Simulation summary

ScSeCl (space group Pmmn, #59)
functional: DFT-r2SCAN
remark: doubtful
directional harmonic mean hole mass ⟨1/mh*⟩⁻¹: 0.570 m_0

InSeO3F(001) (space group P-1, #2), t_film = 13.1 Å
functional: DFT-HSE06
conduction band minimum below the vacuum level: 3.34 eV

AgAl(001) (space group P21/m, #11), t_film = 6.6 Å
functional: DFT-PBEsol
remark: doubtful
DOS within ~0.2 eV of EF: 0.260 states/eV per atom

Mg7InSn2 (space group I4/mmm), (100) surface, 4.8 Å film
functional: DFT-PBEsol
DOS within ~0.2 eV of EF: 0.463 states/eV per atom

TiFeCoSn (space group F-43m)
functional: AM05
DOS within ~0.4 eV of EF: 0.678 states/eV per atom
spin polarization near the Fermi level: 40.42 %
largest atomic spin magnetic moment: 0.702 μB

Ag7Au (space group P-1)
functional: DFT-r2SCAN
lattice parameter a: 2.917 angstrom
b-axis lattice constant: 5.029 angstrom
unit-cell parameter c: 10.02 angstrom
crystal density: 11.42 g/cc
average nearest-neighbor distance: 2.892 angstrom
mean Au–neighbor distance (12 nearest neighbors): 2.905 angstrom

RhNi3(0001) (space group P63/mmc, #194), t_film = 8.2 Å
functional: DFT-PBEsol
DOS within ~0.2 eV of EF: 1.573 states/eV per atom
spin polarization near the Fermi level: -60.83 %
largest atomic spin magnetic moment: 0.903 μB

In2Ga2BAs5(11-20) (space group R3m, #160), t_film = 4.0 Å
functional: PET-MAD-S 1.6 (machine-learned potential)
E_surf: 0.36 J/m^2

TaNbSn(100) (space group I4mm, #107), t_film = 8.8 Å
functional: DFT-HSE06
calculated electronic band gap: 0.00 eV

HfZrN2(010) (space group C2/m, #12), t_film = 6.3 Å
functional: SevenNet-0 (machine-learned potential)
E_surf: 2.02 J/m^2

Ti12Al6C5N (space group P-31m)
functional: DFT-r2SCAN
crystal density: 4.078 g/cc
average nearest-neighbor distance: 2.289 angstrom
lattice parameter a: 5.280 angstrom
unit-cell parameter c: 13.66 angstrom
mean N–neighbor distance (6 nearest neighbors): 2.088 angstrom
mean C–neighbor distance (6 nearest neighbors): 2.103 angstrom

K2NaCoN6O12 (space group Fm-3), neutral Co-on-N antisite, 44-atom cell
functional: DFT-PBEsol
total spin magnetic moment of the cell: 2 μB
largest atomic spin magnetic moment: 1.284 μB